Within PBEsol+D3(BJ), Li2AgAsS4 (I-42m, No. 121) is found to have a volume of 20 Å³ per atom. CsInBr2 (R-3m, No. 166) (+2.25% (0001) biaxial strain) was studied in CHGNet 0.3.0 (machine-learned potential), where its energy relative to the unstrained cell equals 0.923 meV/atom and its mean in-plane stress, positive in tension equals 0.158 GPa. Ca2Au3Ga (Pmm2, No. 25) was studied in PET-OMAD-S (machine-learned potential), where its energy of formation equals -0.7 eV per atom. Within PBEsol on HSE06 bands+SOC, Al2PSb (P-4m2, No. 115) (remark: doubtful) is found to have a hole mobility at 300 K (along c) of 456.1 cm²/(V s). Sc2S (P4/nmm) was studied in HSE06 hybrid DFT, where its energy of formation equals -1.4 eV per atom. Within HSE06 hybrid DFT, Zn4SeTe3 (R3m, No. 160) is found to have a lowest optical phonon at the zone centre (negative if imaginary) of 36.16 cm⁻¹. InGa3Te3S (P3m1) (at 0.5 GPa) was studied in MACE-MPA-0+D3(BJ) (machine-learned potential), where its volume equals 28 Å³ per atom. Ti3GaB (Pm-3m, No. 221) was studied in PET-OMat-S (machine-learned potential), where its volume equals 15 Å³ per atom.